{"formula": "Sr3Th3PuN8", "sg": "R-3m", "xc": "DFT (r2SCAN)", "magnetic moment per atom [Bohr magnetons per atom]": 0.0}